NaNiP2Rb in Cmcm by r²SCAN → distance to the next valence band 0.71 eV
ClHTeZr in R3m by r2SCAN+rVV10 → distance to the next valence band 0.08 eV
KNaO3Ti in C2/c by r²SCAN → distance to the next valence band 0.12 eV
GeO16Sn7 in Immm by r²SCAN → distance to the next valence band 0.51 eV
B5O10YZn in P21/c by r²SCAN → distance to the next valence band 0.00 eV
C2H8AuBrN4S2 in C2/c by r2SCAN+rVV10 → distance to the next valence band 0.09 eV
P2Se6Te in R3 by r2SCAN+rVV10 → distance to the next valence band 0.39 eV
RbTl(BH4)2 in R-3m by r²SCAN → distance to the next valence band 0.80 eV
marcasite-type OsSb2 by r²SCAN → distance to the next valence band 0.00 eV
I7Nb3Te in P63mc by r2SCAN+rVV10 → distance to the next valence band 0.00 eV
Br4CaInNa in Imma by r2SCAN+rVV10 → distance to the next valence band 0.00 eV
C6H18Cl2N2O2 in P-1 by r2SCAN+rVV10 → distance to the next valence band 0.08 eV